First-principles data

Ag2 Ba1 Ge1 S4 (space group #23), (001) surface plane, t_film = 11.9 Å
functional: PBEsol
electron affinity χ: 3.84 eV